[r2SCAN] HfNi4Cu (F-43m): room-temperature resistivity = 13.3 μΩ·cm
[r2SCAN] CdLaYAl (F-43m, cubic): room-temperature resistivity = 51.1 μΩ·cm
[r2SCAN] Ta2NbIr (P42/mmc): room-temperature resistivity = 19.8 μΩ·cm
[r2SCAN] Ir2AlGa (Fm-3m, cubic), cell parameters taken from Ir2ZnGa: room-temperature resistivity = 7.7 μΩ·cm
[PBEsol] infinite-layer SrCuO2 (P4/mmm, tetragonal): room-temperature resistivity = 9.9 μΩ·cm
[PBEsol] Ca2CuNi2 (Immm, orthorhombic): room-temperature resistivity = 12.9 μΩ·cm
[PBEsol] Mg2ZnCu3 (R-3m, rhombohedral): room-temperature resistivity = 4.7 μΩ·cm
[PBEsol] TaWN (P4/nmm): room-temperature resistivity = 12.2 μΩ·cm